Relaxed structures from a DFT study of these cases:
- H2O adsorbed on a full inhibitor layer of butyltrihydroxysilane (bound by Si(nBu)(OH)3 → SiC4H11O3* + ½ H2; 5.4 per nm²) on bare W(110)
- the reaction C4H11O3Si* + H2O → Si(nBu)(OH)3 + OH* at a full inhibitor layer of butyltrihydroxysilane (bound by Si(nBu)(OH)3 → SiC4H11O3* + ½ H2; 5.4 per nm²) on bare W(110)

They can include metastable forms and reference structures, such as a clean host or a free molecule. Learned potentials proposed many of the starting structures, and made any amorphous part.

A slab (C32H90O25Si8W84), relaxed in r2SCAN+rVV10 with the first 42 atoms held:
239
Lattice="12.9382 0 0 -5.9863 11.47 0 0 0 32.5" pbc="T T F"
W 3.862 0.273 6
W 11.586 0.819 6
W 6.373 1.365 6
W 1.159 1.912 6
W 8.883 2.458 6
W 3.669 3.004 6
W -1.545 3.55 6
W 6.179 4.096 6
W 0.965 4.643 6
W 8.69 5.189 6
W 3.476 5.735 6
W -1.738 6.281 6
W 5.986 6.827 6
W 0.772 7.374 6
W 8.497 7.92 6
W 3.283 8.466 6
W -1.931 9.012 6
W 5.793 9.558 6
W 0.579 10.104 6
W -4.635 10.651 6
W 3.09 11.197 6
W 0 0 8.235
W 7.724 0.546 8.235
W 2.51 1.092 8.235
W 10.235 1.639 8.235
W 5.021 2.185 8.235
W -0.193 2.731 8.235
W 7.531 3.277 8.235
W 2.317 3.823 8.235
W 10.042 4.37 8.235
W 4.828 4.916 8.235
W -0.386 5.462 8.235
W 7.338 6.008 8.235
W 2.124 6.554 8.235
W -3.09 7.101 8.235
W 4.635 7.647 8.235
W -0.579 8.193 8.235
W 7.145 8.739 8.235
W 1.931 9.285 8.235
W -3.283 9.832 8.235
W 4.441 10.378 8.235
W -0.772 10.924 8.235
W 3.279 8.468 10.44
W 3.852 0.254 10.464
W 11.592 0.827 10.459
W 6.385 1.366 10.467
W 1.167 1.915 10.464
W 8.893 2.473 10.472
W 3.671 2.997 10.461
W -1.546 3.559 10.471
W 6.194 4.105 10.487
W 0.964 4.645 10.466
W 8.681 5.172 10.473
W 3.482 5.733 10.459
W -1.751 6.285 10.473
W 5.99 6.816 10.475
W 0.763 7.381 10.456
W 8.494 7.916 10.489
W -1.934 9.021 10.456
W 5.795 9.547 10.464
W 0.571 10.1 10.463
W -4.63 10.651 10.482
W 3.091 11.202 10.467
W 7.767 0.561 12.626
W 5.027 2.133 12.606
W -0.157 2.726 12.638
W 4.84 4.886 12.638
W 2.112 6.581 12.607
W -3.105 7.104 12.587
W 4.429 10.389 12.618
W -0.77 10.883 12.636
W 6.948 11.467 12.633
W 2.514 1.11 12.678
W 10.278 1.665 12.661
W 7.53 3.301 12.725
W 2.314 3.846 12.684
W 10.056 4.382 12.705
W -0.371 5.462 12.659
W 4.599 7.631 12.667
W -0.602 8.169 12.671
W 7.088 8.74 12.66
W 1.915 9.291 12.658
W 7.331 6.029 12.775
W -3.319 9.818 12.767
O 4.502 7.454 14.724
O 1.914 9.396 14.737
O 2.511 1.297 14.788
O 7.29 3.173 14.829
O 2.31 4.027 14.833
O 2.13 6.648 14.789
O -3.662 9.871 14.772
O -0.475 10.804 14.844
O 10.451 1.658 14.888
O 4.951 1.991 14.886
O -0.106 2.523 14.87
O 10.295 4.251 14.945
O 4.823 4.597 14.905
O -0.123 5.388 14.895
O 7.071 6.19 14.875
O -0.407 8.237 14.876
H 3.417 9.771 14.949
O 4.185 10.426 14.852
H -5.03 10.731 14.917
O -5.74 11.452 14.94
O 8.011 0.69 14.983
H 7.768 1.678 15.036
H 3.947 1.875 15.002
H -1.043 2.14 15.006
H 3.831 4.368 15.002
H 3.092 6.942 14.979
O 6.73 8.752 14.969
H 10.206 3.275 15.104
H 6.119 9.505 15.06
H 5.6 0.247 15.172
H -0.863 4.847 15.236
Si 9.599 0.415 15.446
Si 1.022 1.404 15.402
Si 5.803 3.339 15.419
Si 1.461 5.273 15.418
Si 5.981 7.29 15.373
H -1.249 8.09 15.402
Si 0.47 9.537 15.417
H 9.622 4.697 15.52
H 7.942 5.747 15.987
H 3.463 0.162 16.138
Si -3.319 9.637 16.322
O -2.388 8.284 16.436
O 8.631 5.377 16.665
O -2.495 10.966 16.843
H 3.638 3.111 17.072
C 1.147 1.647 17.238
H 5.223 6.016 17.207
C 5.691 7.009 17.19
H -2.59 7.675 17.183
C 9.739 0.078 17.271
H 1.81 2.513 17.332
C 5.79 3.249 17.268
C 1.572 5.416 17.271
C 0.512 9.602 17.277
H 7.389 10.123 17.267
H -0.749 2.652 17.415
H 2.422 6.097 17.436
H 3.878 8.177 17.392
H 7.812 8.437 17.429
H 4.773 11.163 17.396
H 6.19 2.259 17.523
C -4.726 9.447 17.526
H 3.11 10.687 17.489
H 7.225 0.144 17.563
H -0.058 6.821 17.583
H -0.331 8.995 17.619
H 1.421 9.083 17.614
H -0.506 11.465 17.577
H 1.698 0.817 17.683
H 6.478 3.978 17.696
H 1.888 4.463 17.701
H 6.636 6.887 17.723
C 4.371 3.412 17.83
C 0.417 10.992 17.916
H 12.201 1.009 18.043
C -0.151 1.932 17.986
H 10.243 1.961 18.029
H 4.181 4.475 18.01
H -0.431 5.172 18.036
C 4.802 7.985 17.955
H 5.306 8.954 18.046
C 0.362 5.925 18.055
H 8.513 1.643 18.162
Si 9.118 5.4 18.192
C 9.508 1.193 18.28
O 10.345 4.331 18.385
H 10.082 3.412 18.488
O -3.052 6.838 18.477
H 4.144 1.56 18.883
C -4.284 9.686 18.973
C 4.07 2.631 19.103
H -4.047 10.743 19.119
H -2.38 6.799 19.166
H -3.354 9.147 19.177
H 0.665 3.383 19.34
H 3.847 6.558 19.25
C 4.449 7.47 19.349
C 0.04 2.486 19.399
H 3.026 2.812 19.38
H 6.928 5.615 19.362
C 0.41 10.961 19.445
C 7.879 5.107 19.544
C 0.742 6.231 19.504
H 1.408 7.1 19.523
H 7.641 4.038 19.558
H -1.108 9.427 19.639
C 9.712 0.749 19.725
H 2.832 8.871 19.675
H 10.755 0.434 19.847
H 6.567 0.504 19.827
H -0.926 2.827 19.783
H 7.37 8.195 19.817
H 6.692 9.808 19.849
H 1.247 10.353 19.803
H -1.734 11.058 19.759
H 1.334 5.394 19.894
H 5.369 7.167 19.862
H 3.121 11.328 19.901
C 7.622 9.246 20.001
C -0.889 10.423 20.028
H 1.651 1.191 20.08
H 6.011 2.762 20.061
H -0.965 7.397 20.173
C 3.715 8.493 20.199
C 4.966 2.991 20.277
C 0.649 1.5 20.384
H -1.141 5.629 20.389
C -0.441 6.469 20.431
H 4.356 9.35 20.414
H 0.037 0.597 20.461
H 4.906 4.059 20.505
H 9.947 2.722 20.625
H 8.304 2.08 20.697
C 9.362 1.808 20.76
C 8.435 5.516 20.914
H 8.688 6.582 20.908
H 9.374 4.983 21.11
H -0.844 10.352 21.117
H 4.687 2.435 21.175
H 3.382 8.073 21.151
H 0.727 1.935 21.383
C -4.83 9.415 21.434
H -0.126 6.584 21.471
H -3.915 8.838 21.602
H -4.597 10.46 21.651
H 9.548 1.449 21.774
H 6.536 5.796 21.873
H 7.201 4.187 22.069
C 7.468 5.249 22.061
H 7.364 9.078 22.159
C 8.045 5.653 23.41
H 8.296 6.717 23.424
H 8.96 5.096 23.625
H 7.342 5.465 24.223

A slab (C32H90O25Si8W84), relaxed in r2SCAN+rVV10 with the first 42 atoms held:
239
Lattice="12.9382 0 0 -5.9863 11.47 0 0 0 32.5" pbc="T T F"
W 3.862 0.273 6
W 11.586 0.819 6
W 6.373 1.365 6
W 1.159 1.912 6
W 8.883 2.458 6
W 3.669 3.004 6
W -1.545 3.55 6
W 6.179 4.096 6
W 0.965 4.643 6
W 8.69 5.189 6
W 3.476 5.735 6
W -1.738 6.281 6
W 5.986 6.827 6
W 0.772 7.374 6
W 8.497 7.92 6
W 3.283 8.466 6
W -1.931 9.012 6
W 5.793 9.558 6
W 0.579 10.104 6
W -4.635 10.651 6
W 3.09 11.197 6
W 0 0 8.235
W 7.724 0.546 8.235
W 2.51 1.092 8.235
W 10.235 1.639 8.235
W 5.021 2.185 8.235
W -0.193 2.731 8.235
W 7.531 3.277 8.235
W 2.317 3.823 8.235
W 10.042 4.37 8.235
W 4.828 4.916 8.235
W -0.386 5.462 8.235
W 7.338 6.008 8.235
W 2.124 6.554 8.235
W -3.09 7.101 8.235
W 4.635 7.647 8.235
W -0.579 8.193 8.235
W 7.145 8.739 8.235
W 1.931 9.285 8.235
W -3.283 9.832 8.235
W 4.441 10.378 8.235
W -0.772 10.924 8.235
W 3.28 8.469 10.438
W 3.851 0.253 10.471
W 11.593 0.825 10.458
W 6.381 1.361 10.464
W 1.168 1.916 10.466
W 8.891 2.469 10.464
W 3.668 2.996 10.463
W -1.544 3.56 10.468
W 6.19 4.105 10.48
W 0.962 4.647 10.471
W 8.685 5.174 10.466
W 3.482 5.732 10.458
W -1.748 6.286 10.477
W 5.992 6.82 10.472
W 0.763 7.381 10.458
W 8.498 7.919 10.49
W -1.933 9.021 10.463
W 5.797 9.55 10.466
W 0.569 10.099 10.465
W -4.629 10.652 10.486
W 3.091 11.199 10.466
W 12.936 -0.001 12.636
W 7.764 0.557 12.626
W 10.274 1.657 12.64
W 5.028 2.131 12.612
W -0.162 2.731 12.634
W 4.841 4.887 12.631
W 2.116 6.581 12.604
W -3.103 7.104 12.593
W 4.432 10.39 12.625
W -0.764 10.882 12.649
W 2.511 1.116 12.69
W 7.515 3.292 12.686
W 2.317 3.848 12.689
W 10.041 4.388 12.685
W -0.377 5.456 12.676
W 4.605 7.64 12.66
W -0.595 8.161 12.68
W 7.097 8.747 12.668
W 1.922 9.294 12.653
W 7.327 6.035 12.765
W -3.313 9.819 12.794
O 4.521 7.464 14.713
O 1.938 9.391 14.717
O 2.492 1.332 14.796
O 7.33 3.231 14.83
O 2.36 4.045 14.842
O 7.063 6.17 14.825
O 2.17 6.681 14.779
O -3.613 9.87 14.794
O 10.457 1.662 14.867
O 4.99 2.02 14.893
O -0.142 2.536 14.892
O 9.902 4.149 14.929
O 4.839 4.614 14.903
O -0.373 8.206 14.883
O 4.183 10.453 14.876
H -5.042 10.751 14.947
O -0.452 10.772 14.861
O 0.242 0.001 14.965
O 8.025 0.696 14.991
H 7.776 1.672 15.046
H 3.995 1.933 15.018
H -1.083 2.121 14.998
H 10.061 3.157 15.001
H 3.845 4.367 14.998
O -0.06 5.298 15.001
H 3.141 6.993 14.958
O 6.754 8.735 14.965
H 3.408 9.8 14.959
H 8.934 4.21 15.078
H -0.398 4.387 15.11
H 6.152 9.491 15.084
H 5.578 0.196 15.24
Si 1.009 1.429 15.429
Si 5.837 3.38 15.425
Si 5.997 7.274 15.374
H -1.211 8.116 15.426
Si 0.505 9.51 15.426
Si 9.608 0.437 15.488
Si 1.558 5.312 15.451
H 8.158 6.073 16.045
H 3.352 0.328 16.087
Si -3.251 9.747 16.361
O -2.203 8.502 16.575
H 10.516 4.359 16.66
O 8.744 6.298 16.811
O -2.501 11.147 16.799
H 3.738 2.95 17.179
H 5.192 6.025 17.205
C 5.703 6.997 17.188
C 9.764 0.173 17.316
C 1.139 1.716 17.256
H 1.73 2.637 17.315
C 5.878 3.266 17.27
C 1.762 5.465 17.294
H -2.345 7.879 17.32
C 0.639 9.57 17.279
H 7.456 10.215 17.323
H 2.593 6.175 17.424
H 7.879 8.515 17.417
H 4.819 11.309 17.432
H 7.189 0.162 17.541
H 6.328 2.287 17.487
H -0.837 2.567 17.464
H 3.92 8.207 17.461
C -4.663 9.522 17.549
H 3.191 10.741 17.54
O 10.399 4.354 17.627
H 1.617 9.152 17.555
H -0.526 11.345 17.616
H 1.767 0.946 17.709
H 6.551 4.011 17.703
H 2.136 4.52 17.69
H 6.652 6.834 17.699
H -0.112 8.883 17.673
H 0.123 6.814 17.755
C 4.477 3.349 17.885
C 0.445 10.947 17.922
C -0.163 1.915 18.026
H 4.22 4.403 18.023
C 4.867 7.999 17.979
H 5.392 8.958 18.045
H 12.265 0.952 18.124
H 10.034 2.165 18.13
H -0.197 5.141 18.138
Si 9.438 5.601 18.072
C 0.584 5.909 18.162
C 9.464 1.26 18.346
H 8.41 1.56 18.293
O -2.554 6.858 18.609
H 4.44 1.543 19.04
C -4.199 9.711 18.998
C 4.297 2.616 19.209
H -1.846 6.643 19.223
H -3.282 9.14 19.175
H -3.937 10.759 19.171
H 0.63 3.42 19.334
H 7.35 5.543 19.338
H 3.972 6.571 19.31
C 0.022 2.514 19.42
H 8.18 4.009 19.443
C 4.577 7.482 19.387
C 0.496 10.912 19.449
H 3.258 2.737 19.534
C 8.339 5.091 19.484
C 1.046 6.148 19.6
H 1.696 7.027 19.62
H -0.939 9.295 19.66
H 6.605 0.461 19.833
H 10.842 0.547 19.827
C 9.774 0.786 19.763
H -0.956 2.839 19.792
H 7.46 8.215 19.838
H 2.969 8.872 19.805
H 1.382 10.355 19.771
H 1.677 5.304 19.904
H 5.52 7.174 19.851
H 6.78 9.829 19.882
H -1.632 10.894 19.855
H 3.262 11.316 19.949
H 6.277 2.955 20.027
C 7.71 9.266 20.027
H 1.656 1.253 20.106
C -0.748 10.291 20.069
C 5.232 3.107 20.303
C 3.882 8.499 20.277
C 0.661 1.569 20.426
H 5.098 4.178 20.485
H -0.624 7.25 20.47
H 4.527 9.361 20.46
H 0.058 0.666 20.554
H -0.766 5.473 20.587
C -0.07 6.318 20.621
H 9.903 2.751 20.672
C 9.405 1.793 20.84
H 8.328 1.98 20.846
C 8.861 5.489 20.87
H 9.083 6.561 20.884
H 9.813 4.982 21.074
H 5.058 2.581 21.245
H 3.606 8.073 21.245
H -0.656 10.193 21.153
H 0.766 2.04 21.406
C -4.735 9.426 21.459
H 0.323 6.366 21.638
H -3.815 8.856 21.616
H -4.51 10.472 21.682
H 9.685 1.44 21.835
H 6.943 5.703 21.803
H 7.643 4.107 21.984
C 7.885 5.175 21.998
H 7.465 9.078 22.185
C 8.429 5.571 23.363
H 8.66 6.639 23.396
H 9.351 5.027 23.587
H 7.716 5.358 24.16

A slab (C32H88O24Si8W84), relaxed in r2SCAN+rVV10 with the first 42 atoms held:
236
Lattice="12.9382 0 0 -5.9863 11.47 0 0 0 32.5" pbc="T T F"
W 3.862 0.273 6
W 11.586 0.819 6
W 6.373 1.365 6
W 1.159 1.912 6
W 8.883 2.458 6
W 3.669 3.004 6
W -1.545 3.55 6
W 6.179 4.096 6
W 0.965 4.643 6
W 8.69 5.189 6
W 3.476 5.735 6
W -1.738 6.281 6
W 5.986 6.827 6
W 0.772 7.374 6
W 8.497 7.92 6
W 3.283 8.466 6
W -1.931 9.012 6
W 5.793 9.558 6
W 0.579 10.104 6
W -4.635 10.651 6
W 3.09 11.197 6
W 0 0 8.235
W 7.724 0.546 8.235
W 2.51 1.092 8.235
W 10.235 1.639 8.235
W 5.021 2.185 8.235
W -0.193 2.731 8.235
W 7.531 3.277 8.235
W 2.317 3.823 8.235
W 10.042 4.37 8.235
W 4.828 4.916 8.235
W -0.386 5.462 8.235
W 7.338 6.008 8.235
W 2.124 6.554 8.235
W -3.09 7.101 8.235
W 4.635 7.647 8.235
W -0.579 8.193 8.235
W 7.145 8.739 8.235
W 1.931 9.285 8.235
W -3.283 9.832 8.235
W 4.441 10.378 8.235
W -0.772 10.924 8.235
W 3.279 8.473 10.437
W 3.855 0.248 10.472
W 11.594 0.829 10.458
W 6.385 1.363 10.468
W 1.171 1.914 10.465
W 8.888 2.471 10.463
W 3.671 2.991 10.459
W -1.54 3.563 10.465
W 6.187 4.096 10.473
W 0.966 4.643 10.468
W 8.686 5.185 10.474
W 3.478 5.73 10.454
W -1.746 6.284 10.479
W 5.984 6.823 10.458
W 0.76 7.375 10.458
W 8.498 7.924 10.497
W -1.944 9.002 10.485
W 5.793 9.56 10.462
W 0.57 10.101 10.462
W -4.627 10.649 10.483
W 3.092 11.206 10.468
W 7.766 0.566 12.627
W 5.029 2.133 12.61
W -0.151 2.728 12.635
W 4.832 4.883 12.629
W 2.129 6.577 12.608
W 4.597 7.652 12.639
W 7.091 8.77 12.646
W 1.924 9.294 12.643
W 4.429 10.417 12.63
W -0.76 10.877 12.644
W -5.985 11.467 12.637
W 2.517 1.096 12.686
W 10.272 1.675 12.653
W 7.516 3.301 12.713
W 2.334 3.837 12.682
W 10.05 4.375 12.652
W -0.35 5.447 12.684
W 7.267 6.025 12.685
W -3.118 7.097 12.697
W -0.589 8.155 12.663
W -3.304 9.816 12.801
O 4.508 7.509 14.713
O 1.957 9.383 14.719
O 2.491 1.303 14.814
O -0.104 2.53 14.836
O 7.295 3.202 14.835
O 2.387 4.021 14.831
O 7.042 6.257 14.787
O 2.225 6.661 14.786
O 10.418 1.76 14.882
O 4.957 2.008 14.883
O 10.109 4.283 14.884
O 4.85 4.621 14.925
O 0.024 5.333 14.87
H 8.374 6.787 14.916
O -0.384 8.233 14.923
O -3.504 9.787 14.852
O 4.174 10.511 14.908
O -0.47 10.784 14.899
O 8.001 0.717 15.002
H 7.741 1.703 15.038
H 3.959 1.911 15.001
H -1.058 2.216 15.003
H 3.851 4.372 14.999
O -3.53 6.846 14.995
H 3.195 6.993 14.951
O 6.738 8.786 14.983
H 3.395 9.857 14.972
H -5.09 10.724 14.958
O -5.757 11.457 14.968
H 10.097 3.301 15.097
H 6.123 9.538 15.061
H 5.598 0.231 15.213
H -1.272 8.251 15.323
Si 0.998 1.425 15.414
Si 5.81 3.353 15.434
Si 1.58 5.288 15.425
Si 5.971 7.329 15.369
Si 0.533 9.546 15.414
Si 9.594 0.51 15.479
H -0.649 5.678 15.524
Si 9.806 5.529 15.896
H 3.301 0.395 16.16
Si -3.259 9.8 16.426
O -1.703 5.979 16.571
H -1.751 6.911 16.867
O -2.125 8.653 16.932
O -2.591 11.227 16.895
H 7.662 5.345 16.993
H 3.646 2.981 17.16
H 5.245 6.056 17.243
C 5.707 7.052 17.19
C 9.768 0.322 17.322
C 1.053 1.663 17.258
H -0.455 3.218 17.335
C 5.792 3.177 17.285
H 8.677 3.983 17.34
C 8.678 5.076 17.276
C 1.754 5.392 17.287
C 0.779 9.642 17.267
H 7.386 10.096 17.325
H 2.671 5.987 17.417
H 3.882 8.206 17.383
H 7.92 8.437 17.41
H 1.835 9.398 17.437
H 10.82 0.031 17.456
H 7.121 0.267 17.48
H 6.15 2.155 17.466
H 1.95 2.255 17.46
H -1.49 9.066 17.529
C -4.689 9.467 17.561
H 3.227 10.891 17.611
H -0.556 11.313 17.598
H 1.253 0.702 17.734
H 2.007 4.396 17.657
H 0.254 6.885 17.746
H 6.654 6.957 17.726
H 6.5 3.835 17.785
H 0.254 8.831 17.783
H 11.935 1.645 17.854
C -0.157 2.33 17.905
C 4.393 3.344 17.875
C 4.822 8.052 17.931
C 0.448 11 17.898
H 9.981 2.364 18.025
H 4.191 4.413 17.994
H 5.314 9.032 17.963
H 8.37 1.717 18.236
H -0.185 5.271 18.202
C 0.654 5.965 18.179
C 9.433 1.453 18.295
C 9.055 5.673 18.636
H 9.12 6.768 18.572
H 10.062 5.338 18.917
C -4.262 9.67 19.02
H 4.256 1.566 19.069
C 4.164 2.649 19.212
H -3.405 9.024 19.25
H -3.904 10.695 19.162
H 3.901 6.686 19.308
C 0.069 2.734 19.363
H 0.801 3.547 19.396
C 4.512 7.594 19.354
C 0.52 11.022 19.423
H 3.129 2.828 19.526
H 7.082 5.685 19.495
C 1.09 6.263 19.61
H 1.682 7.182 19.626
C 9.786 1.066 19.728
H 7.963 4.199 19.732
C 8.074 5.286 19.734
H 2.916 9.019 19.682
H 6.517 0.593 19.766
H 10.855 0.836 19.765
H -0.863 3.151 19.759
H 5.444 7.299 19.847
H -0.68 9.242 19.78
H 6.696 9.986 19.784
H 1.463 10.58 19.758
H -1.598 10.752 19.788
H 7.261 8.337 19.919
H 9.275 0.131 19.975
H 1.553 1.276 19.988
H 1.757 5.47 19.972
C 7.576 9.38 20.029
H 6.147 2.914 20.054
H -0.842 7.097 20.148
C -0.648 10.295 20.076
H -0.105 0.739 20.218
C 3.816 8.658 20.187
C 0.552 1.61 20.268
C 5.106 3.12 20.31
H 4.47 9.52 20.34
H 9.907 3.081 20.522
H 5.018 4.2 20.464
C -0.105 6.394 20.547
H -0.611 5.433 20.662
C 9.452 2.119 20.771
H 8.372 2.276 20.844
C 8.507 5.758 21.113
H 8.624 6.844 21.138
H 3.518 8.282 21.168
H -0.58 10.312 21.165
H 0.593 1.935 21.31
H 4.893 2.624 21.259
H 9.469 5.319 21.393
H 0.185 6.744 21.539
C -4.929 9.645 21.464
H -4.663 10.695 21.603
H -4.05 9.049 21.723
H 9.81 1.827 21.76
H 7.78 5.483 21.88
H 7.219 9.4 22.177

A slab (C28H78O22Si7W84), relaxed in r2SCAN+rVV10 with the first 42 atoms held:
219
Lattice="12.9382 0 0 -5.9863 11.47 0 0 0 32.5" pbc="T T F"
W 3.862 0.273 6
W 11.586 0.819 6
W 6.373 1.365 6
W 1.159 1.912 6
W 8.883 2.458 6
W 3.669 3.004 6
W -1.545 3.55 6
W 6.179 4.096 6
W 0.965 4.643 6
W 8.69 5.189 6
W 3.476 5.735 6
W -1.738 6.281 6
W 5.986 6.827 6
W 0.772 7.374 6
W 8.497 7.92 6
W 3.283 8.466 6
W -1.931 9.012 6
W 5.793 9.558 6
W 0.579 10.104 6
W -4.635 10.651 6
W 3.09 11.197 6
W 0 0 8.235
W 7.724 0.546 8.235
W 2.51 1.092 8.235
W 10.235 1.639 8.235
W 5.021 2.185 8.235
W -0.193 2.731 8.235
W 7.531 3.277 8.235
W 2.317 3.823 8.235
W 10.042 4.37 8.235
W 4.828 4.916 8.235
W -0.386 5.462 8.235
W 7.338 6.008 8.235
W 2.124 6.554 8.235
W -3.09 7.101 8.235
W 4.635 7.647 8.235
W -0.579 8.193 8.235
W 7.145 8.739 8.235
W 1.931 9.285 8.235
W -3.283 9.832 8.235
W 4.441 10.378 8.235
W -0.772 10.924 8.235
W 3.67 2.974 10.45
W 5.993 6.841 10.444
W 3.278 8.474 10.438
W 3.856 0.242 10.467
W 11.593 0.829 10.464
W 6.375 1.358 10.467
W 1.178 1.917 10.479
W 8.888 2.475 10.469
W -1.54 3.559 10.47
W 6.186 4.111 10.452
W 0.964 4.635 10.476
W 8.696 5.19 10.473
W 3.475 5.722 10.454
W -1.748 6.274 10.485
W 0.76 7.373 10.459
W 8.498 7.922 10.49
W -1.939 9.006 10.489
W 5.791 9.56 10.461
W 0.57 10.104 10.467
W -4.624 10.656 10.494
W 3.091 11.205 10.474
W 4.819 4.879 12.542
W 7.756 0.555 12.646
W 5.032 2.177 12.57
W -0.159 2.731 12.643
W 7.517 3.269 12.642
W 2.123 6.565 12.597
W 4.608 7.648 12.633
W 7.102 8.729 12.645
W 4.43 10.392 12.638
W 6.947 11.453 12.634
W 2.542 1.12 12.745
W 10.267 1.673 12.675
W 10.042 4.395 12.727
W -0.365 5.441 12.702
W 7.274 6.009 12.679
W -3.136 7.113 12.678
W -0.586 8.165 12.651
W 1.921 9.288 12.65
W -0.757 10.922 12.666
W 2.349 3.829 12.759
W -3.301 9.834 12.785
O 4.529 7.405 14.705
O 1.943 9.334 14.724
O 2.399 1.27 14.766
O 10.434 1.663 14.8
O -0.175 2.519 14.824
O 2.296 3.97 14.77
O 9.893 4.447 14.818
O 6.874 5.925 14.769
O 2.209 6.636 14.76
O 7.614 3.32 14.895
O 0.006 5.347 14.893
H 3.174 6.943 14.939
O -0.407 8.211 14.929
O -3.52 9.811 14.868
O 4.172 10.442 14.906
O -0.462 10.748 14.934
H -5.055 10.761 14.939
O 8.019 0.644 15.032
H -1.157 2.226 14.979
H 8.575 3.644 14.978
O -3.455 7.073 14.958
O 6.888 8.531 14.986
H 3.395 9.795 14.98
O -5.794 11.426 14.991
H 7.736 1.582 15.142
H 7.086 4.133 15.077
H 8.744 7.693 15.082
H 6.43 9.36 15.212
H 5.681 0.151 15.307
H -1.3 8.235 15.314
Si 0.934 1.433 15.409
Si 1.583 5.253 15.41
Si 5.98 7.138 15.356
Si 0.532 9.494 15.444
Si 9.642 0.455 15.474
H -0.685 5.659 15.543
Si 9.701 5.662 15.838
H 3.304 0.561 16.061
Si -3.206 9.958 16.429
O -1.785 5.997 16.561
O -2.526 11.396 16.801
H -1.764 6.908 16.901
H 7.542 5.268 17.019
O -2.106 8.793 16.955
C 1.106 1.758 17.232
C 5.717 6.984 17.193
C 9.847 0.327 17.317
H 1.995 2.397 17.299
C 8.599 5.191 17.26
C 1.844 5.403 17.256
H 2.733 6.045 17.339
H 5.279 5.985 17.348
H 3.888 8.152 17.304
C 0.803 9.66 17.291
H 7.435 10.299 17.338
H 10.907 0.058 17.442
H 7.146 0.303 17.397
H -0.449 3.262 17.352
H 8.789 4.113 17.354
H 7.927 8.625 17.4
H 1.861 9.422 17.457
H 0.309 6.88 17.568
H -1.506 9.16 17.614
C -4.653 9.646 17.564
H -0.527 11.353 17.57
H 1.392 0.84 17.744
H 2.144 4.437 17.671
H 6.672 6.959 17.722
H 3.323 10.901 17.65
H 5.321 9.011 17.83
C -0.08 2.409 17.934
H 10.042 2.4 17.911
C 4.826 8.032 17.861
H 0.279 8.878 17.851
C 0.484 11.053 17.861
H 12.036 1.691 17.959
H -0.124 5.291 18.115
C 0.706 5.999 18.083
C 9.513 1.499 18.241
H 8.445 1.741 18.188
H 8.862 6.934 18.549
C 8.907 5.839 18.613
H 9.94 5.606 18.897
C -4.242 9.812 19.031
H -3.86 10.825 19.198
H 0.932 3.686 19.339
H 3.907 6.757 19.322
C 4.519 7.665 19.311
H -3.408 9.137 19.263
C 0.212 2.865 19.364
C 0.585 11.154 19.382
H 6.949 5.705 19.497
C 1.062 6.407 19.508
H 1.647 7.331 19.487
H 2.923 9.108 19.565
H 6.596 0.743 19.663
H 10.967 0.967 19.718
C 9.896 1.19 19.687
H 7.919 4.267 19.679
C 7.965 5.359 19.713
H 1.53 10.723 19.726
H -0.708 3.279 19.793
H 5.451 7.4 19.82
H 6.712 10.175 19.765
H -1.528 10.933 19.79
H -0.91 7.252 19.854
H 7.221 8.505 19.868
H -0.628 9.412 19.865
H 9.392 0.27 19.997
H 1.752 1.459 19.969
H 1.707 5.65 19.968
C 7.567 9.534 20.013
C 3.828 8.778 20.081
C -0.58 10.48 20.093
H 4.482 9.648 20.176
H 0.113 0.891 20.274
C 0.754 1.776 20.279
H 9.994 3.255 20.342
C -0.19 6.598 20.357
H -0.693 5.642 20.521
C 9.575 2.301 20.672
H 8.497 2.437 20.779
C 8.388 5.821 21.099
H 8.444 6.911 21.148
H 3.539 8.462 21.086
H -0.498 10.565 21.178
H 0.826 2.128 21.31
H 0.032 7.037 21.332
H 9.377 5.431 21.356
C -4.961 9.747 21.463
H -4.665 10.783 21.638
H 9.981 2.085 21.663
H -4.107 9.116 21.723
H 7.689 5.489 21.868
H 7.164 9.508 22.152
